According to r2SCAN+rVV10, orthorhombic Ca2PbSe3 (space group Immm, No. 71) has a mean Bader basin volume (Ca) of 14.1 Å³, a mean Bader basin volume (Pb) of 24.8 Å³ and a mean Bader basin volume (Se) of 36.4 Å³.
At the r²SCAN level, monoclinic Sc3Zr2N4 (space group C2/m, No. 12) shows an interband ε2 (3 eV) of 4.7 and an interband ε2 (5 eV) of 5.5.
At the r2SCAN+rVV10 level, CsMgPO4·6H2O (space group P63mc) shows an energy of formation of -1.57 eV per atom.
At the r²SCAN level, tetragonal La2Ni3CuSi4 (space group P-4m2, No. 115) shows an energy of formation of -0.73 eV per atom.
According to r2SCAN+rVV10, cubic Na4Br3Cl (space group Pm-3m, No. 221) has a mean Bader charge (Na) of 0.87 e, a mean Bader charge (Br) of -0.87 e and a mean Bader charge (Cl) of -0.90 e.
According to r²SCAN, monoclinic Ca3Zn2Ge4 (space group C2/m, No. 12) has a colour CIELAB (L*) of 75, a colour CIELAB (a*) of 2, a colour CIELAB (b*) of -7 and a colour CIELAB (C*) of 7.
At the r2SCAN+rVV10 level, monoclinic AmI2 (space group P21/c, No. 14) shows an effective density of valence states at 300 K of 9.4e+20 per cm³, a distance to the next valence band of its spin of 0.00 eV and a distance to the valence top of the other spin of 2.36 eV.
At the r2SCAN+U shifted to the HSE06 gap level, FrRa2Co2F9 (space group R3m) shows an onset of direct absorption at 1 per μm of 6.04 eV, a computed onset above band gap of 0.89 eV, an onset of direct absorption at 10 per μm of 7.09 eV, a direct absorption at 589 nm of 0.00 per μm and an efficiency of an ideal solar cell 0.5 μm thick by direct absorption of 0.0 %.
According to r²SCAN, orthorhombic WMo2Ru5 (space group Fmm2, No. 42) has a colour CIELAB (L*) of 84, a colour CIELAB (a*) of 0.00, a colour CIELAB (b*) of -1 and a colour CIELAB (C*) of 1.
According to r²SCAN, monoclinic YHf3Zr2N6 (space group C2/m, No. 12) has a mean Bader charge (Y) of 1.82 e, a mean Bader charge (Hf) of 2.16 e, a mean Bader charge (Zr) of 1.80 e and a mean Bader charge (N) of -1.99 e.
According to r2SCAN+U, trigonal KLaPuCl6 (space group P-31c, No. 163) has a nearest neighbours (La–Cl) of 2.81 Å, a nearest neighbours (Pu–Cl) of 2.86 Å and a nearest neighbours (K–Cl) of 3.17 Å.
According to r2SCAN+rVV10, tetragonal Ba4Bi2O (space group I4mm, No. 107) has an electron mass (in the ab plane) of 0.18 m_e and an electron mass (along c) of 0.89 m_e.